Simulation summary

## trigonal Cd3Hg2Zn3S8 (space group P3m1)
HSE06 results
a: 4.036 Å
cell parameter along the c axis: 26.63 Å
D_calc: 5.264 g/cm3
mean nearest-neighbour distance: 2.446 Å
minimum first-shell coordination distance d_min of Zn: 2.341 Å
distance from Zn to its farthest first-shell neighbor: 2.436 Å

## tetragonal Sc2RhNi (space group P4/mmm)
PBEsol results
C13: 107.4 GPa
C33: 187.4 GPa
C44: 56.68 GPa
Voigt-Reuss-Hill Poisson ratio ν_VRH: 0.329
speed of sound (longitudinal, polycrystalline): 5.537 km s⁻¹
polycrystalline transverse sound velocity: 2.794 km s⁻¹

## monoclinic InGa3SbAs3 (space group Pm)
MACE-MPA-0+D3(BJ) (machine-learned potential) results
V/N: 25.8 Å3/atom

## trigonal Co3Ag2Ru3 (space group P3m1), at the lattice parameters of Co3Ag2Cu3
PET-OMat-S (machine-learned potential) results
frequency of the lowest Γ-point optical mode (negative values denote imaginary frequencies): 42.01 cm⁻¹

## tetragonal SbAsO4 (space group I4_1/a)
LDA results
C13: 106.1 GPa
C33: 202.7 GPa
C44: 1.02 GPa
Voigt-Reuss-Hill Poisson ratio ν_VRH: 0.446

## rhombohedral In5B2AsSb6 (space group R3m)
r2SCAN+D3(BJ)-ATM results
calculated band gap: 0.00 eV

## hexagonal CaInAsO (space group P6_3mc)
PBEsol results
Debye temperature derived from elastic moduli: 299.3 K

## monoclinic Mg2NiN2 (space group C2/m)
HSE06 results
remark: doubtful
calculated direct band gap: 1.025 eV